DFT results

silver (Ag) in Fm-3m, substitutional Cu (Ag site) at the 1/2⟨110⟩ dislocation of edge character, 1/2⟨110⟩(111) slip system, dislocation line along ⟨112⟩, one defect every 9.9 Å along the dislocation | PBEsol | Cu nearest-neighbour distance at the dislocation core 2.65 Å | net charge of Cu at the dislocation core from Löwdin population analysis 0.24 e | distance from the dislocation core center to the most stable site 5.5 Å | excess Voronoi volume of its most stable site in the clean dislocation core -2.0 %